Computed values

| crystal | case | functional | remark | result |
|---|---|---|---|---|
| wurtzite AlN with Yb on 16.7% of the cation sites | stress-free, one quasi-random Al40Yb8N48 cell | r²SCAN+rVV10 | not checked against measurements | a-axis lattice constant 3.212 Å; c lattice parameter 5.052 Å |
| Pb-doped Sr3Ti2O7 (Ruddlesden-Popper phase, 4 Sr replaced per 2 formula units) | lowest arrangement found, stress-free, space group P-1, the ideal Ruddlesden-Popper cell's axes a ≤ b | DFT (PBEsol) | not checked against measurements; functionals give different space groups | a-axis lattice constant 3.876 Å; unit cell parameter b 4.033 Å; unit cell parameter c 20.422 Å; cell volume per formula unit 158.74 Å^3; average bond angle at anions shared by neighboring octahedra 170.8 deg; maximum lattice angle deviation from 90° 6.1 deg |